Calculated properties

| formula | symmetry | method | result | expt. |
|---|---|---|---|---|
| intermetallic NiGaSn | R-3m, #166 | r²SCAN | density 7.92 g cm⁻³; energy above the lowest-energy combination of other phases 58 meV per atom; energy of cohesion 3.81 eV/atom; D(E_F) 0.32 per eV per atom | - |
| Zn4O(AsO4)2 | P21/c | r²SCAN | calculated E_gap 2.48 eV | - |
| FeAl3 | P42/mnm | r²SCAN | modulus of elasticity in shear 82 GPa; Young's modulus 201 GPa | FeAl3 (C2/m): Young's modulus 136 GPa |
| Au | Pm-3n, #223 | r2SCAN+rVV10 | ΔE_f 0.14 eV/atom | - |